Simulation summary

formula; system; functional; remark; ground-state q_Bader(Mo) [e]; Mo Bader charge (core-hole state, incl. hole charge) [e]; CLS_max − CLS_min for Mo 3d5/2 over like atoms (initial state) [eV]
clean Mo(110) surface; "surface Mo atom (bonded to 10 Mo, and to P of the adsorbate; level with the adsorbate-free surface's top heavy atom; one of 2 alike) beside reacted PCl3 (split into P (on Mo) and 3 × Cl (on Mo)), surface coverage 0.89 nm⁻²"; r2SCAN on r2SCAN+rVV10 geometries; other products may be lower; 0.15; -0.33; 0.14